DFT results

Compound & Space group & Case & Theory & Remark & Result \\
\hline
cobalt distannide (CoSn$_{2}$) & I4/mcm & - & PBEsol+DMFT & - & largest lasting moment of a d shell in the paramagnet 0.183 μB; largest instantaneous moment of a d shell 1.392 μB; mass enhancement of the quasiparticles 1.359 \\
Cd$_{3}$Mg$_{2}$S$_{3}$Se$_{2}$ & R3m & - & BLYP & - & volume 27 Å³/atom \\
PdNb & Pmma & - & MS-B86bl & - & calculated band gap 0.0 eV \\
CrAl2Ga2 & Fmmm & - & SCAN & - & energy of formation 0.0 eV/atom \\
BaMg4GeSi2 & P4/mmm & - & PET-OMat-S (machine-learned potential) & - & shear modulus (Hill average) 37.23 GPa; Young's modulus (Hill average) 89.00 GPa; elastic constant C11 97.51 GPa; elastic constant C12 21.31 GPa; elastic constant C13 27.97 GPa; elastic constant C33 88.77 GPa \\
gallium vanadate (GaVO$_{4}$) & Cmcm & - & r2SCAN & without LO-TO splitting & top optical phonon 971 cm-1 \\
Zr2SSe2Te & Pm & +2.4% uniaxial strain along [001], other dimensions held & HSE06+D3(BJ) & - & calculated smallest direct gap 0.471 eV; energy relative to the unstrained cell 4.929 meV/atom; uniaxial stress, positive in tension 2.658 GPa \\
FeNb$_{3}$ & Fm-3m & keeping the Nb$_{3}$Ru lattice & PBEsol & - & net moment 0.0 μB/atom \\